DFT results

Q: What does r2SCAN meta-GGA give for carborundum (SiC) (F-43m, No. 216) (compressive loading in the [110] direction, uniaxial stress state)?
A: The Si-C bond length (most elongated or least shortened bond) under a compressive strain of 0% is 1.886 Å, the Si-C bond length (most elongated or least shortened bond) under a compressive strain of 0.8% is 1.885 Å, the Si-C bond length (most elongated or least shortened bond) under a compressive strain of 2% is 1.884 Å, the Si-C bond length (most elongated or least shortened bond) under a compressive strain of 4% is 1.881 Å, the Si-C bond length (most elongated or least shortened bond) under a compressive strain of 6% is 1.878 Å and the Si-C bond length (most elongated or least shortened bond) under a compressive strain of 8% is 1.874 Å.